First-principles data

[DFT (PBE)] CGeSi₂ (space group Cm, #8), (010)-oriented surface, 6.9 Å film: surface energy = 1.0 J/m²